{"compound": "La₂BiSb", "space_group": "P4/mmm", "method": "PBEsol", "volume [Å³/atom]": 34.3}